DFT results

According to HSE06+SOC, triclinic TeS (#1) has an intrinsic S at T = 600 K along the principal axis with the second-largest σ of 127 μV/K, an intrinsic S at T = 900 K along the principal axis with the second-largest σ of 107 μV/K and an intrinsic S at T = 600 K along the principal axis with the smallest σ of -194 μV/K.